Simulation summary

Formula & Symmetry & System & Theory & net magnetic moment μ [μB/atom] \\
\hline
Ni$_{2}$CoCuIn$_{2}$ & P3m1 & +3% biaxial strain in the (0001) plane, other dimensions held & TM & 0.23 \\